First-principles data

Crystal  Functional  Remark  Highest zone-center phonon frequency [cm⁻¹]
hexagonal close-packed Rh  GGA-PBEsol  without LO-TO splitting  255